Calculated properties

monoclinic aluminum orthoniobate, (110)-oriented surface, slab thickness = 10.7 Å / rVV10 / ionization potential (IP): 7.1 eV
Cu4Ge5Si3Sr4 (Cm, no. 8) / HSE06 / theoretical VBM–CBM gap: 0.0 eV
As2Au4Ba (C2/m, no. 12), (100)-oriented surface, slab thickness = 8.0 Å / HISS / vacuum work function: 4.6 eV
GeMn2Ta (P4/mmm, no. 123), hafnium-for-tantalum substitution, substitution level 1/8 / PBEsol / N(E) within ~0.4 eV of EF: 0.814 states/eV per atom / net spin magnetization integrated over the cell: 8.579 μB / largest atomic spin magnetic moment: 0.649 μB
Cd3CsLiO4 (Cm, no. 8), neutral vacant oxygen site (site 3 of 4), supercell of 27 atoms / r2SCAN / theoretical widest band gap in the vicinity of the Fermi level: 1.542 eV / theoretical energy gap between occupied and unoccupied states: 1.542 eV
Co6Fe5Si (Immm, no. 71), (001)-oriented surface, slab thickness = 17.7 Å / r2SCAN / N(E) within ~0.2 eV of EF: 0.357 states/eV per atom / spin polarization near EF: -22.60 % / largest atomic spin magnetic moment: 3.202 μB
Au7Ag2In2 (C2/m), (110) surface, 12.4 Å film / r2SCAN (remark: doubtful: the cells may differ in a second way, such as a distortion that only some of them made, so their differences needn't come from the stated change) / vacuum work function: 4.4 eV
Ag2CdGeSeTe3 (Cm, no. 8), (010)-oriented surface, slab thickness = 4.4 Å / PBEsol+D3 / ionization potential (IP): 5.0 eV
Al2BaPt2 (P4/nmm, no. 129), neutral platinum self-interstitial, supercell of 30 atoms / PBEsol / N(E) within ~0.4 eV of EF: 0.514 states/eV per atom
chalcopyrite AGS (I-42d, no. 122), platinum-for-silver substitution, substitution level 1/8 / PBEsol (remark: doubtful: the moment doesn't fit the electron count, so bands are partly filled on this k-mesh) / net spin magnetization integrated over the cell: 0.849 μB / largest atomic spin magnetic moment: 0.374 μB
GaInSrZn2 (Imm2, no. 44), (010)-oriented surface, slab thickness = 8.7 Å / r2SCAN / vacuum work function: 3.6 eV
Na3InP2O8 (C2/m), neutral Na vacancy (6-fold site), 42-atom cell / r²SCAN+D3(BJ) (remark: doubtful: the moment doesn't fit the electron count, so bands are partly filled on this k-mesh) / net spin magnetization integrated over the cell: 0.877 μB / largest atomic spin magnetic moment: 0.077 μB
rock-salt hafnium(III) nitride, rhenium-for-hafnium substitution, substitution level 1/16 / optB86b-vdW (remark: doubtful: it includes the strain energy of another functional's geometry) / substitution energy E_sub: 4.9 eV
Ga4SSeTe2, neutral vacant gallium site (site 5 of 8) in a sheet, supercell of 32 atoms / r2SCAN (remark: doubtful) / electron affinity: 5.4 eV
B2Mn3 (P4/mbm, no. 127) / PBEsol / N(E) within ~0.4 eV of EF: 0.889 states/eV per atom / spin polarization near EF: 29.78 % / largest atomic spin magnetic moment: 1.334 μB
Au2NiPdSn6 (P21/c, no. 14), (010)-oriented surface, slab thickness = 6.4 Å / r2SCAN / vacuum work function: 4.4 eV